Calculated properties

- HfAlSi in Cmcm: DFT (r2SCAN) average Bader charge of Hf 1.18 e, average Bader charge of Al -0.11 e, average Bader charge of Si -1.07 e
- Mn in I4/mmm: DFT (r2SCAN) average Bader charge of Mn 0.00 e
- KLiSiP2 in C2/m: DFT (r2SCAN) average Bader charge of K 0.80 e, average Bader charge of Li 0.85 e, average Bader charge of Si 1.85 e, average Bader charge of P -1.75 e
- Hf2Si in I4/mcm: DFT (r2SCAN) average Bader charge of Hf 0.84 e, average Bader charge of Si -1.67 e
- K2Ti(OH)6 in R-3: r2SCAN+rVV10 average Bader charge of K 0.86 e, average Bader charge of Ti 2.42 e, average Bader charge of O -1.25 e, average Bader charge of H 0.56 e
- C8H24AlGe2P in P-1: r2SCAN+rVV10 average Bader charge of Al 2.30 e, average Bader charge of Ge 1.41 e, average Bader charge of C -0.52 e, average Bader charge of P -1.39 e, average Bader charge of H 0.02 e
- CdAs2 in I4122: r2SCAN+rVV10 average Bader charge of Cd 0.59 e, average Bader charge of As -0.29 e
- RbLiMoO4 in Cc: DFT (r2SCAN) average Bader charge of Rb 0.89 e, average Bader charge of Li 0.90 e, average Bader charge of Mo 2.70 e, average Bader charge of O -1.12 e
- V4MoSn in P4/mmm: DFT (r2SCAN) average Bader charge of V 0.35 e, average Bader charge of Mo -0.65 e, average Bader charge of Sn -0.75 e
- AgPd2Te4 in Fd-3m: r2SCAN+rVV10 average Bader charge of Ag 0.06 e, average Bader charge of Pd -0.11 e, average Bader charge of Te 0.04 e
- MnIrGe2 in C2/m: DFT (r2SCAN) average Bader charge of Mn 0.52 e, average Bader charge of Ir -0.83 e, average Bader charge of Ge 0.15 e
- Rb2PtAs2S6 in P-3: r2SCAN+rVV10 average Bader charge of Rb 0.82 e, average Bader charge of Pt 0.58 e, average Bader charge of As 0.82 e, average Bader charge of S -0.64 e
- ordered Sr0.5Ca0.5S3 in C2: DFT (r2SCAN) average Bader charge of Sr 1.57 e, average Bader charge of Ca 1.55 e, average Bader charge of S -0.52 e
- Ta4MoC4 in I4/m: DFT (r2SCAN) average Bader charge of Ta 1.78 e, average Bader charge of Mo 0.67 e, average Bader charge of C -1.95 e
- CaSn2Se4 in Cmcm: r2SCAN+rVV10 average Bader charge of Ca 1.52 e, average Bader charge of Sn 1.16 e, average Bader charge of Se -0.96 e
- Pd8Si2Te in C2/m: DFT (r2SCAN) average Bader charge of Pd -0.27 e, average Bader charge of Si 0.95 e, average Bader charge of Te 0.23 e
- BaRh2Sn2 in I4/mmm: DFT (r2SCAN) average Bader charge of Ba 1.29 e, average Bader charge of Rh -0.71 e, average Bader charge of Sn 0.07 e
- SrCa2Fe6As6 in C2/m: DFT (r2SCAN) average Bader charge of Sr 1.44 e, average Bader charge of Ca 1.47 e, average Bader charge of Fe 0.48 e, average Bader charge of As -1.21 e
- BaPt3In4 in P4/mmm: DFT (r2SCAN) average Bader charge of Ba 1.33 e, average Bader charge of Pt -1.24 e, average Bader charge of In 0.60 e
- C14H12O8Zn2 in I41/a: r2SCAN+rVV10 average Bader charge of Zn 1.43 e, average Bader charge of H 0.03 e, average Bader charge of C 0.50 e, average Bader charge of O -1.27 e
- La3AgAu2 in P4/mmm: DFT (r2SCAN) average Bader charge of La 1.44 e, average Bader charge of Ag -1.22 e, average Bader charge of Au -1.55 e
- SrYCu2 in P4/mmm: DFT (r2SCAN) average Bader charge of Sr 1.22 e, average Bader charge of Y 1.51 e, average Bader charge of Cu -1.36 e
- Hf3CoPd2Al3 in P-62m: DFT (r2SCAN) average Bader charge of Hf 1.59 e, average Bader charge of Co -3.23 e, average Bader charge of Pd -2.52 e, average Bader charge of Al 1.16 e
- Na2Sc2TiSe6 in C2/m: DFT (r2SCAN) average Bader charge of Na 0.86 e, average Bader charge of Sc 1.80 e, average Bader charge of Ti 1.79 e, average Bader charge of Se -1.19 e
- RbBaSiO3(OH) in P21: DFT (r2SCAN) average Bader charge of Rb 0.85 e, average Bader charge of Ba 1.64 e, average Bader charge of H 0.61 e, average Bader charge of Si 3.29 e, average Bader charge of O -1.60 e
- VWSi4 in C2/m: DFT (r2SCAN) average Bader charge of V 0.89 e, average Bader charge of W 0.10 e, average Bader charge of Si -0.25 e
- TaV6Ru5 in Immm: DFT (r2SCAN) average Bader charge of Ta 0.10 e, average Bader charge of V 0.99 e, average Bader charge of Ru -1.20 e
- Sr4Ca5 in I4/mmm: DFT (r2SCAN) average Bader charge of Sr 0.67 e, average Bader charge of Ca -0.53 e
- CuGa4 in Cmmm: DFT (r2SCAN) average Bader charge of Cu -0.30 e, average Bader charge of Ga 0.07 e
- PbZr(BO3)2 in R-3c: DFT (r2SCAN) average Bader charge of Pb 1.52 e, average Bader charge of Zr 2.77 e, average Bader charge of B 2.42 e, average Bader charge of O -1.52 e
- LiLaF4 in I41/a: DFT (r2SCAN) average Bader charge of Li 0.92 e, average Bader charge of La 2.38 e, average Bader charge of F -0.82 e
- YFe2B2 in P-1: DFT (r2SCAN) average Bader charge of Y 1.69 e, average Bader charge of Fe 0.07 e, average Bader charge of B -0.91 e